| Compound | Theory | Energy from the start [eV] |
|---|---|---|
| AlN: AlN with 1 Ge added, and 1 Al and 2 N removed, in charge state −1, structure f33d0c | PBEsol | 1.88 |